{"compound": "CoCp(CO)2 adsorbed on a free monolayer of MoS2, with one top S in 16 missing", "system": "associative (non-dissociative) adsorption at 0.72 nm⁻²", "method": "r2SCAN+rVV10", "remark": "at best metastable, as a reacted form is lower in r2SCAN+rVV10", "closest nonbonded contact between adsorbate Co and surface S [Å]": 3.71}